Simulation summary

According to GFN1-xTB (tight binding), tetragonal Al₄BP₅ in I4̄m2 (on the lattice of Ga4BP5) has an incompressibility of 68 GPa.

At the rVV10 level, rhombohedral BiSb₃S₃ in R3̄m (+2% biaxial strain in the (0001) plane) shows a near-Fermi-level density of states (DOS, window half-width ≈ 0.4 eV) of 0.135 states/eV per atom, an E_strained − E_unstrained of 5.784 meV atom⁻¹ and an average in-plane stress (tensile positive) of 1.626 GPa.

According to PET-OMat-S (machine-learned potential), orthorhombic Ag₃Ti₂ in Cmcm has an incompressibility of 106 GPa.

According to PBEsol, hexagonal In₂Ta in P6₂22 has a computed bandgap of 0.0 eV.